{"compound": "F4̄3m GaP(110)/P2/c GdTaO₄(010) interface, coincidence cell 2", "method": "r2SCAN+rVV10", "work of separation [J/m²]": 0.561, "shortest distance across [Å]": 2.05, "interface dipole [eV]": 0.827}
{"compound": "P42/mnm RuO2(100) on C2/m Ta2Te3(20-1), fit 2", "method": "r2SCAN+rVV10", "work of separation [J/m²]": 0.325, "shortest distance across [Å]": 2.53, "contact potential [eV]": 0.965}
{"compound": "P-3m1 SnSe2(0001) on Pnma MoO3(100)", "method": "r2SCAN+rVV10", "work of separation [J/m²]": 0.176, "shortest distance across [Å]": 3.08, "interface dipole [eV]": -0.661}
{"compound": "P6₃/mmc Ti₂AlN(0001)/P6₃/mmc C(0001) interface", "method": "r2SCAN+rVV10", "work of separation [J/m²]": 2.33, "shortest distance across [Å]": 2.16, "contact potential [eV]": 0.541}